Q: What does r2SCAN give for a Zn atom (bonded to 3 O at 1.90 to 1.95 Å) in amorphous InGaZnO4 cooled from the melt at 270 K/ps (quenched sample no. 4, free of defects) (remark: such values missed their lab check; a learned potential made the glass)?
A: The ⁶⁷Zn NMR quadrupolar coupling parameter C_Q is 50.2 MHz and the asymmetry parameter of the nuclear quadrupole interaction is 0.17.